Computed values

## monoclinic HfO2 [P21/c], N_O–Sn_Hf
r2SCAN results
remark: some electrons of N_O–Sn_Hf(-3) may be the host's own
metastable (2-/3-) defect level above the top of the valence band: 4.11 eV